r2SCAN+rVV10 run on a-C:H with 36 at.% H (modeled as C96H54), reaction C-C + HBr → C-Br + H-C of one molecule with one C-C bond, at one 1.58 Å bond picked for a low transition state, with the attacked C bonded to 4 C, and the leaving C to 1 H and 2 C at angles of 110° and 125° to the bond (remark: the glass is a bond-switching model) finished: ΔZPE of reaction (vs. free molecule + bare glass) = 0.21 eV
r2SCAN+rVV10 on rescaled rev-vdW-DF2 geometries run on H in-diffusion at the Mo/Si-terminated tetragonal MoSi2(110) surface, the most weakly bound atom of an adsorbed layer of 9.3 H atoms/nm² (5 per cell), with the others left on the surface, from its most stable site up to 2.15 Å deep to that 2.15 to 4.3 Å deep (remark: not checked against measurements) finished: overall activation barrier E_a (not ZPE-corrected) = 0.61 eV
r2SCAN meta-GGA run on TiN (Fm-3m), ordered Mo-for-Ti substitution (1 per 8 Ti sites), neutral Ti7MoN8 cell of symmetry Fm-3m, in tension along [100], other stresses relaxed finished: transverse strain ε_[010] under an applied tensile strain of 1% = -0.2 %, transverse strain ε_[010] under an applied tensile strain of 2.5% = -0.4 %, transverse strain ε_[010] under an applied tensile strain of 5% = -0.8 %, transverse strain ε_[010] under an applied tensile strain of 7.5% = -1.1 %, transverse strain ε_[010] under an applied tensile strain of 10% = -1.5 %, transverse strain ε_[010] under an applied tensile strain of 12.5% = -1.8 %
HSE06 hybrid DFT run on 4H-SiC (P63mc), Ga–Mg defect pair (GaSi–MgSi), in its lowest form at each charge (remark: not checked against measurements) finished: change in defect formation energy at -1.5% volumetric strain under hydrostatic deformation, charge state 0 = 260 meV, change in defect formation energy at +1.5% volumetric strain under hydrostatic deformation, charge state 0 = -257 meV, formation enthalpy change of the defect in charge state 0 with -2% equibiaxial strain in the (001) plane = 670 meV, formation enthalpy change of the defect in charge state 0 with +2% equibiaxial strain in the (001) plane = -721 meV, change in defect formation energy at -1% strain under uniaxial stress along [100] for charge state 0, most favorable orientation = 127 meV, change in defect formation energy at +1% strain under uniaxial stress along [100] for charge state 0, most favorable orientation = -147 meV
r2SCAN on HSE06 geometries run on bixbyite Y2O3, Ge–N defect pair (GeY–NO), charge +3, spin 1/2, on the Y site with 6 O at a mean 2.28 Å, about C1 symmetry, nucleus: Y with 6 O at 2.18 to 2.42 Å, 3.3 Å from the atom with the most spin finished: net unpaired spin inside the atomic Voronoi polyhedron = 0.005 electrons
r2SCAN+rVV10 run on isolated Ga adatom on Mo(110) finished: shortest distance to an Mo atom at the most stable adsorption site = 2.53 Å, vertical distance above the outermost atom of the clean surface, at the minimum-energy site = 1.92 Å, Bader charge q in the most favorable site = -0.17 e, adatom spin moment magnitude (Hirshfeld) at the preferred adsorption site = 0.00 μ_B
r2SCAN meta-GGA run on monolayer of MoS2, with one top S in 16 missing, recoil ejection of Mo from the surface, kick along the outward normal to the Mo atom, which has 6 Mo-S bonds to the surface and lies 1.55 Å below the highest atom, 1.40 nm² cell at 0 K (remark: not checked against measurements) finished: vertical dissociation energy for removing a neutral molybdenum atom at fixed geometry = 13.61 eV
HSE06 (relaxed in HSE06) run on H_i in a-Sn-Zn-O (Sn:Zn = 1:1), 155-atom sample no. 1, Fermi level at the conduction band minimum, against ½H2 (remark: a learned potential made the glass; not checked against measurements) finished: E_f at the most stable site (q = +1) = -1.30 eV, formation energy of the charge -1 defect at its most stable site, with only hydrides counted in the -1 state = 0.82 eV
r2SCAN+rVV10 run on unsupported (010) thin film of brookite-phase TiO2 with 6 cation layers, indexed on a 9.2 × 5.4 × 5.1 Å cell, with 2 HF taken up on each face per 47 Å² cell (remark: the same calculation in HSE06 missed its lab check; sensitive to the arrangement of H; the k-mesh can miss a band edge) finished: ionization energy from the bulk VBM at the surface with the higher vacuum level = 8.27 eV, E_vac − E_VBM(bulk) on the side with the lower vacuum level = 7.88 eV
r2SCAN+rVV10 on r2SCAN geometries run on initially clean buckled-dimer Si(100)-p(2×2) with 13.5 F atoms added per nm², one impact of a neutral 50 eV Ar atom, incident along the normal, aimed at a point 0.1 Å from the middle of the widest gap between the top atoms, on a line that passes 1.44 Å from F 0.5 Å below the top and 0.89 Å from Si 3.5 Å below the top, slab at 0 K, at the moment of the greatest force on the projectile (remark: not checked against measurements; one trajectory, not a mean) finished: potential energy U, with U = 0 for the slab at rest and the projectile infinitely far away = 23.85 eV
optB86b-vdW on r2SCAN geometries run on HfC (Fm-3m), In on Hf's site (remark: not checked against measurements) finished: solution energy of In relative to bulk In and bulk Hf = 6.35 eV
RPBE//r2SCAN+rVV10 run on Si0.5Ge0.5(100) p(2×2) buckled-dimer surface with 3.3 O atoms nm⁻² adsorbed on the initially clean surface, removal of one surface atom as SiO(g), 1.23 nm² cell (remark: not checked against measurements; a rebuilt layer, which a real surface needn't reach; an upper bound; one random arrangement of the alloy) finished: E_removal (easiest site found, any ligands from the surface) = 2.35 eV
optB88-vdW//rev-vdW-DF2 run on CO adsorbed on Ru/Si-terminated CsCl-type RuSi(110) precovered with 14.4 Si per nm², 0.97 nm² cell (remark: the same calculation in rev-vdW-DF2 missed its lab check on clean surfaces; an adsorbed state may be short-lived) finished: ΔE_ads (negative for stable adsorption) = -0.62 eV, change in adsorbate binding energy from the clean surface (positive = weakened, negative = strengthened) = 1.10 eV
RPBE//r2SCAN+rVV10 run on otherwise clean InSb(110), reaction PH3(g) + Cl* → PH2* + HCl(g) (exchange with a surface group; the molecule's H atom bonds to the surface group's Cl atom, and the rest of the molecule stays on the surface) at a surface In atom, a neighbouring Sb bears H, 1.80 nm² cell (remark: not checked against measurements) finished: adsorption energy before reaction, E(adsorbed) − E(separated) = -0.24 eV, reaction energy ΔE, separated reactants → separated products = 0.97 eV, reaction energy from separated reactants to separated products, best site found = 0.76 eV, energy of reaction from isolated reactants to adsorbed products, before any product desorbs = 0.89 eV, energy of desorption of the gaseous product = 0.08 eV
PBEsol on r2SCAN geometries run on Ti5Si3 (P63/mcm), solute Nb atoms, rich limits set by the pure elements or spontaneous vacancies, ignoring other compounds (remark: not checked against measurements) finished: activation energy for interstitial diffusion at equilibrium under Ti-rich conditions, referenced to the most stable site = 3.29 eV, activation energy for interstitial diffusion at equilibrium under Si-rich conditions, referenced to the most stable site = 4.63 eV
RPBE run on Si at the Σ3 (110) twist grain boundary in bcc W, 1.17 solute atoms per nm² (remark: the same calculation in r2SCAN missed its lab check) finished: impurity segregation energy at its preferred segregation site, relative to its preferred site in bulk tungsten (negative if bound) = -0.31 eV
r2SCAN meta-GGA run on oxygen-vacancy–hydrogen complex near the interface of an amorphous HfO2 film on amorphous Al2O3, 5.0 Å into the amorphous Al2O3 from interface 1 (remark: one site in one model; the passivant doesn't stay bonded at the defect; includes a wider rearrangement of the stack; an unsure charge correction; its depth differs with its charge; the same calculation in HSE06 missed its lab check) finished: E_t − E_v (+3/+1), a-HfO2 = 2.40 eV
r2SCAN on HSE06 geometries run on baddeleyite (ZrO2), Ru substitutional on Zr (RuZr), charge 0, spin 1, about C1 symmetry, nucleus: O with 3 Zr at 2.07 to 2.15 Å, 2.8 Å from the atom with the most spin finished: ¹⁷O C_Q = 1.61 MHz, net unpaired spin inside the atomic Voronoi polyhedron = 0.028 electrons
LAK with a full core hole on r2SCAN geometries run on amorphous In-Ga-Zn-O (In:Ga:Zn = 2:3:1), O atom (neighbours In at 2.17 Å (which has 5 O), In at 2.21 Å (6 O), In at 2.21 Å (5 O), In at 2.23 Å (6 O)), defect-free, quenched sample 7, 1 eV broadening, energy scale calibrated to ZnO's measured peak (remark: not checked against measurements; a learned potential made the glass) finished: absolute height of the 1st of 3 peaks in the oxygen K-edge absorption spectrum = 1.19 Mb, O K-edge XANES peak height (absolute cross section, 2nd of 3 peaks) = 0.56 Mb, O K-edge XANES peak cross-section (peak 3 of 3) = 0.71 Mb
optB88-vdW//rev-vdW-DF2 run on CH2CH2NH2 on Co/Si-terminated CoSi2(110) (remark: the same calculation in rev-vdW-DF2 missed its lab check) finished: formation energy referenced to gas-phase CH4, NH3 and H2 = 0.53 eV
r2SCAN+rVV10 run on GaMe3 adsorbed on hydroxylated α-Al2O3(0001), with 5.1 terminal OH and 5.1 bridging OH per nm², coverage 0.73 per nm², intact finished: length of the shortest adsorbate-to-surface Ga-O bond = 2.10 Å, largest-magnitude change in Ga-C bond length on adsorption (signed) = 0.029 Å
r2SCAN meta-GGA run on near-interfacial V_O center in the SiO2 (amorphous)/β-Ga2O3(-201) stack, 0.9 Å into the β-Ga2O3 from interface 2, at a site bonded to 3 Ga, Fermi level at the VBM of β-Ga2O3, against O2 molecules (remark: one site in one model; not checked against measurements) finished: formation energy for a defect charge of +1 = 3.23 eV, formation energy for a defect charge of 0 = 4.29 eV
r2SCAN meta-GGA run on amorphous In-Ga-Zn-O (In:Ga:Zn = 1:2:1), Ga atom (bonded to 5 O; to 4 O without the defect; 3.07 Å from the defect) at an O vacancy holding one H (charge +1; as H on metal; the missing O was bonded to 1 In and 2 Ga; nearest metals Ga at 1.8 Å, In at 2.3 Å, Zn at 2.8 Å, Zn at 2.8 Å and Zn at 3.1 Å) (remark: not checked against measurements; a learned potential made the glass; without the cell's charged background, about 0.2 eV higher per unit of positive charge; with the core hole its sign may differ) finished: initial-state contribution to the Ga 1s binding energy shift from the average over Ga atoms in the defect-free film = 0.14 eV, initial-state contribution to the Ga 1s binding energy shift, referenced to the same atom with no defect present = 0.45 eV
PBEsol ΔSCF on r2SCAN+rVV10 geometries run on Ru(0001), with a quarter layer of O in hcp hollows (2×2), Cl atom (in Cl3Si; bonded to Si; Cl-Si 2.05 Å) of the adsorbed product of the step Si2Cl6 → SiCl3* + SiCl3* (SiCl3 = trichlorosilyl), coverage 0.99 per nm² (remark: its lab check passed, but had no case like this; the product may have lower forms) finished: Cl 2p3/2 BE (vs. E_F, one-point calibration to experiment) = 199.32 eV
PBEsol on rescaled r2SCAN geometries run on W2C (P-31m), fluorine trapped by the carbon vacancy, the lowest of the inequivalent C sites, F next to 6 W and 1 C, including the vacancy's formation, F taken from HF with release of H2, removed C referred to the pure element (remark: not checked against measurements) finished: heat of solution without zero-point correction = 3.41 eV, dissolution energy with r2SCAN zero-point correction = 3.34 eV
DFT (PBEsol) run on antipolar orthorhombic (Pbca) ZrO2 with Eu on 6.25% of the cation sites and compensating vacancies on 1.56% of the O sites, stress-free, one quasi-random Zr30Eu2O63 cell (remark: not checked against measurements) finished: total energy relative to the ferroelectric orthorhombic phase (Pca21) = -5.3 meV per formula unit
TASK on r2SCAN geometries run on C-doped GaP (F-43m, 6.25% of Ga sites substituted, 1.5×10²¹ cm⁻³), periodic array of neutral dopants, at the undoped r2SCAN lattice, no spin-orbit coupling (remark: not checked against measurements) finished: calculated center of gravity of the majority-spin in-gap impurity band relative to the valence-band maximum = 1.64 eV, calculated lower edge of the majority-spin in-gap impurity band relative to the VBM = 1.14 eV, calculated height of the majority-spin in-gap dopant band top above the VB edge = 1.78 eV, electron occupancy of the in-gap impurity band in the majority-spin channel = 84 %, C-projected weight of the in-gap impurity band (majority spin) = 21 %, projection of the spin-up (majority) in-gap impurity band onto the atoms adjacent to C = 38 %
r2SCAN meta-GGA run on Ga dissolved interstitially in a-SiCN:H with 21% H, charge 0, mean over cells (remark: the glass is a bond-switching model; charge or spin leaves the guest in some cells) finished: Q_Bader(Ga) at the saddle point of the migration path = 0.50 e, strain energy of the glass at the transition state of migration = -0.59 eV
DD-r2SCAN run on c-In2O3, Hf–vacancy defect pair (HfIn–VO), on the In site with 6 O neighbours at a mean 2.19 Å, net spin 0 μB at charge +3 and 1 μB at charge +2 (remark: the pair isn't bound at some charges; the host also self-traps holes; such values missed their lab check) finished: E_em^vert (h⁺ capture, initial q = +2) = 1.94 eV
ωB97M-V/SMD//B3LYP-D4 run on aqueous cleavage of the Ge-Ge bond of Ge(OH)2-Ge on an edge of a ten-atom cage cut from germanium and capped with H, as on a (100) face (a cluster model of germanium) by F⁻, 3 further explicit waters, etchant at 1 mol/L, associative path (remark: this method missed its lab check) finished: ΔE_elec of the product complex vs. separated reactants = -5.8 kJ/mol
ωB97M-V/SMD//B3LYP-D4 run on the aqueous cleavage of the Si-N bond of Si(OH)F2-NHSiH3 (a cluster model of silicon nitride) by two HF, 3 further explicit waters, etchant at 1 mol/L, its parts already together, associative path (remark: this method missed its lab check; the change with temperature is unreliable; ωB97M-V's Si-N barriers are far below those from measured etch rates) finished: effective activation Gibbs energy at 80 °C (maximum rise above the lowest preceding minimum, reactants included) = 49.7 kJ/mol, log10 of the pseudo-first-order Eyring rate constant per bond in s⁻¹ at 80 °C and 1 mol/L preassociated etchant = 5.5
r2SCAN meta-GGA run on Mo3Si (Pm-3n), Sb migration by the interstitial mechanism (remark: not checked against measurements) finished: migration energy for three-dimensional diffusion = 3.15 eV, formation energy of the highest transition state for Sb migration, referenced to bulk Sb = 10.98 eV, E_int − E_min, with E_int for the true interstitial and E_min for the lowest-energy form, on a host site = 2.03 eV, direct interstitial hopping barrier (no intermediate substitutional configuration) = 1.12 eV